DFT results

1. an isolated pair of neutral Ru and Tl atoms, lowest electronic state found, relative to the separate atoms: scalar-relativistic ωB97M-V (remark: not checked against measurements) interaction energy (0.9 Å apart) 459.0 eV, interaction energy (1 Å apart) 288.4 eV
2. isolated neutral Zn–Nb diatomic system, lowest electronic state found, relative to the separate atoms: scalar-relativistic MP2 (remark: not checked against measurements) interaction energy (0.9 Å apart) 205.0 eV, interaction energy (1 Å apart) 129.9 eV, interaction energy (1.1 Å apart) 83.58 eV, interaction energy (1.2 Å apart) 54.30 eV, interaction energy (1.3 Å apart) 35.73 eV, interaction energy (1.4 Å apart) 23.92 eV